According to r²SCAN+rVV10, monoclinic Br4 O1 Tl1 W1 (space group C2/m) (+1.6% (100) biaxial strain) has a DOS within ~0.2 eV of EF of 0.868 states/eV per atom and a mean biaxial stress (tension positive) of 2.237 GPa.
According to DFT-PBEsol, BeHgMnSe3 (space group Imm2) (on the lattice of BeHgCdSe3) has a DOS within ~0.2 eV of EF of 0.016 states/eV per atom and a maximum spin magnetic moment on a single atom of 4.291 μ_B.
At the DFT-HSE06 level, tetragonal Si2 Y3 (space group P4/mbm) shows a DOS within ~0.2 eV of EF of 0.705 states/eV per atom.
At the DFT-PBEsol level, tetragonal Mg1 Nb2 Rh3 (space group P4/mmm) shows a DOS within ~0.2 eV of EF of 0.877 states/eV per atom, a shear modulus (VRH average) of 69.67 GPa, a Young's modulus (Voigt–Reuss–Hill average) of 185.0 GPa, an elastic stiffness c11 of 261.1 GPa, an elastic stiffness c12 of 122.1 GPa and an elastic stiffness c13 of 150.0 GPa.